At the DFT (r2SCAN) level, vacancy-ordered double perovskite Cs2TeCl6 (Fm-3m) (+2% biaxial strain in the (001) plane) shows an εs of 6.9.
At the PBE0@PBE level, Zn2Cd3MgTe6 (P3m1) ((0001) biaxial strain, ε∥ = +2%, ε⊥ = 0) shows a calculated Eg of 2.35 eV.
At the DFT (PBEsol) level, TiIrSi2 (Pmc21) shows a cell parameter a of 3.820 Å, a b lattice parameter of 4.641 Å, a unit-cell edge length c of 6.274 Å, a D_calc of 8.846 g/cm³ and an average nearest-neighbor distance of 2.392 Å.
According to SCAN, Hf2PbSrO6 (P4/mmm) has a calculated Eg of 3.63 eV.